Simulation summary

formula; space group; case; functional; remark; result
Ga3BN3P; P3m1, No. 156; neutral Ga vacancy (site 1 of 3), 32-atom cell; LDA; doubtful: the moment doesn't fit the electron count, so bands are partly filled on this k-mesh; "net spin moment of the cell 2 μB; largest spin moment on one atom 0.441 μB"
K2NaInBr4; P2/m, No. 10; substitutional Ca impurity at the Na site, 1 in 4; r2SCAN; doubtful: the moment doesn't fit the electron count, so bands are partly filled on this k-mesh; "net spin moment of the cell 0.667 μB; largest spin moment on one atom 0.050 μB"
RhPt2ZnO6; Cmmm, No. 65; substitutional Cu impurity at the Pt site, 1 in 6; vdW-DF-cx; doubtful: the k-mesh, or the interpolation on it, may be too coarse; "net spin moment of the cell 0.398 μB; largest spin moment on one atom 0.197 μB"
wolframite-type ScTaO4; P2/c; Mo substituting for Ta, 1 in 4; r2SCAN; -; net spin moment of the cell 1 μB